DFT results

PET-MAD-S 1.6 (machine-learned potential) predicts that the Au-Ag-Zn compound Au₂AgZn in P4mm, no. 99 (remark: doubtful: it relaxed to a cell whose proportions differ from the given one's by over 8%; without LO-TO splitting) has a top zone-centre optical mode of 165 cm^-1.
PET-MAD-S 1.6 (machine-learned potential) gives MgZn2S3 in Pmn21 a V/N of 21 A^3/atom.
DFT-PBEsol gives the Zr-Ti-Co-Sn compound Zr₂TiCo₆Sn₃ in Immm, no. 71 a V/N of 14 A^3/atom.
WC predicts that the Mg-Sc-Ir-Rh compound MgScIrRh in F4̄3m, no. 216 has a DOS near EF (about ±0.2 eV) of 0.427 states/eV per atom and an average electron speed at the Fermi level of 7.438 10⁵ m/s.